DFT results

Within PBEsol, the neutral Cu interstitial in hexagonal Ca<sub>6</sub>FeN<sub>5</sub> in #193 (periodic cell with 24 atoms) is found to have a density of states within about 0.4 eV of the Fermi energy of 0.285 states/eV per atom, a spin polarisation near the Fermi level of 19.23 %, a net spin magnetic moment per cell of 5 μB and a largest local magnetic moment (spin contribution) of 1.668 μB.

A neutral Mg vacancy in SrMgPdZn in R3m (32-atom cell) was studied in PBEsol, where its density of states within about 0.4 eV of the Fermi energy equals 0.465 states/eV per atom.

Within LDA, tetragonal Pd<sub>5</sub>SnP in #123 is found to have a density of states within about 0.4 eV of the Fermi energy of 0.415 states/eV per atom.

Zr4Co7Ge6 in Im-3m was studied in HSEsol, where its density of states within about 0.4 eV of the Fermi energy equals 0.428 states/eV per atom.

Substitutional Zr on the Ca site in rhombohedral Ca<sub>2</sub>Pd<sub>3</sub>Zn in #166 (on 1 of 8 sublattice sites) was studied in r2SCAN, where its density of states within about 0.4 eV of the Fermi energy equals 0.438 states/eV per atom.

Substitutional Sc on the Nb site (site 4 of 4) in cubic Nb<sub>15</sub>Rh in #221 (on 1 of 30 sublattice sites) was studied in HSE06, where its density of states within about 0.4 eV of the Fermi energy equals 0.955 states/eV per atom.

Within PBEsol, substitutional Co on the Pd site in orthorhombic TiPd martensite (12.5% Co substitution) is found to have a density of states within about 0.4 eV of the Fermi energy of 1.138 states/eV per atom.

orthorhombic Nb₂S₈VW in Pmm2, No. 25 was studied in PBEsol, where its density of states within about 0.4 eV of the Fermi energy equals 0.591 states/eV per atom.